Simulation summary

DFT (PBEsol) run on L12 Fe3Ge, -1% uniaxial strain along [111] finished: magnetic moment = 1.55 μB/atom [experiment: unstrained Fe3Ge (cubic, Pm-3m): saturation moment per atom 1.65 μB]